Calculations on the neutral oxygen vacancy (VO) (next to 1 Co) in Sr$_{4}$HfCoO$_{8}$ (Cmmm, #65) (28-atom supercell, elemental reference states) with r2SCAN yield a defect formation enthalpy ΔH$_{f}$ of 3.20 eV.